tetragonal Ce₄AsS₃ (space group I4/mmm, no. 139) | PBEsol | V/N 22.9 A^3/atom
orthorhombic TlPb₃Se₄ (space group Cmmm, no. 65) | r2SCAN+rVV10 | net spin moment 0.00 μB per atom
monoclinic Sr₂Bi₂O₂S₃ (space group C2/m, no. 12) | DD-RSH-CAM with spin-orbit coupling | calculated energy gap 1.86 eV
trigonal Bi₄Sb₂Se₃ (space group P3̄m1, no. 164) | HSE06 | calculated smallest valence-to-conduction band separation at the same k-point 0.75 eV | calculated SOC-corrected band gap 0.00 eV
Hf2Zr2N3 (space group C2/m) | PBEsol | volumetric mass density 10.40 g/cm^3 | ΔE vs. competing phases 5 meV/atom | DOS at the Fermi level 0.35 per eV per atom
triclinic Cu₂ZnSiSe₂S₂ (space group P1, no. 1) | r²SCAN | net spin moment 0.00 μB per atom
CdAs2 (space group I4122) | HSE06 | calculated smallest valence-to-conduction band separation at the same k-point 1.49 eV | calculated SOC-corrected band gap 0.92 eV; vs measured: band gap 1.0 eV (tetragonal)
monoclinic Zr₆N₅ (space group C2/m, no. 12), dilute Pt dopant | r²SCAN | platinum heat of solution 1.80 eV | E_sol(Pt) at the solubility limit 4.21 eV | V(cell with one Pt solute) − V(pristine cell) 18.1 Å3
CrI2Cl (space group C2/m) | r2SCAN+rVV10 | formation energy per atom -0.94 eV atom⁻¹
hexagonal lutetium chloride (space group P6₃/mmc, no. 194) | an optimally tuned hybrid (PBE-based) | optimally tuned αSR 46.0 % | Wannier function spread (tuning orbital) 1.38 Å²
orthorhombic Sc₆SiS₄ (space group Cmcm, no. 63) | r²SCAN (remark: the magnetic order is undecided) | net spin moment 0.00 μB per atom
rhombohedral Sc₄S(011̄2) surface (space group R3̄m, no. 166) | r2SCAN+rVV10 | surface energy γ 1.18 J/m^2
cubic Ta₂WRu(331) surface (space group Fm3̄m, no. 225) | r²SCAN | work function Φ 4.38 eV
Cu2InBSe4 (space group I-4), pair: B In | a learned potential | energy cost of the most favorable two-atom site exchange from a machine learning interatomic potential, in cells relaxed by that potential and not by DFT 0.56 eV | E(lowest other ordering) − E(crystal) from an ML potential (ML-relaxed cells without DFT relaxation, smallest cells only unless clearly negative in another) -2 meV/atom
tetragonal Ca₁₆HfGe₁₅N₃₂ (space group I4̄, no. 82) | r2SCANh | calculated SOC-corrected band gap 4.09 eV | volumetric mass density 4.61 g/cm^3 | ΔE vs. competing phases 31 meV/atom
LaCuO3 (space group R-3c) | PBEsol | volumetric mass density 7.38 g/cm^3 | ΔE vs. competing phases -18 meV/atom | DOS at the Fermi level 0.28 per eV per atom